DFT results

Formula & Symmetry & Case & Theory & Result \\
\hline
YMnNi4 & F-43m & - & DFT (PBEsol) & near-Fermi-level density of states (DOS, window half-width ≈ 0.2 eV) 0.816 states/eV per atom; spin polarization ratio near the Fermi energy -48.59 %; largest local magnetic moment (spin contribution) 3.796 μ_B \\
trigonal BaFeRhO$_{6}$ & P312, No. 149 & at p = 1.5 GPa & PBEsol+DMFT & largest local d moment surviving at long times in the paramagnet 2.332 μ_B; largest instantaneous d-shell magnetic moment 2.757 μ_B \\
orthorhombic C$_{2}$H$_{6}$Br$_{5}$SeTa & Cmc2$_{1}$, No. 36 & biaxially strained by +1.6% in the (100) plane & r2SCAN+D3(BJ) & cell length a 8.410 angstrom; b 12.47 angstrom; cell parameter along the c axis 11.63 angstrom; density 3.752 g/cm³; mean NN distance 1.699 angstrom; shortest bond length from H to its first coordination sphere 1.085 angstrom \\
orthorhombic Cd$_{3}$Hg$_{2}$S$_{5}$ & Imm2, No. 44 & biaxially strained by +0.75% in the (001) plane & hybrid DFT (HSE06) & volume per atom 25.9 Å3/atom \\